DFT results

crystal & space group & system & theory & electrical resistivity at 300 K [μΩ-cm] \\
\hline
SrLaZn2Sb2 & P-3m1 & on the lattice of SrLaCu2Sb2 & r²SCAN & 66.9 \\